r2SCAN+rVV10 run on monoclinic SnNbF₇ (tin niobium fluoride) [P2₁/m, monoclinic] finished: CBM effective mass = 7.30 m0